DFT results

formula  space group  theory  remark  energy of mixing from Pt2Si and Ni2Si in the P-62m structure [meV/atom]
Ni5PtSi3  Amm2  PBEsol  doubtful: the cell and its end members may not have kept one structure  25.64
NiPtSi  P-62m  MACE-MPA-0 (machine-learned potential)  doubtful: the cell and its end members may not have kept one structure  28.51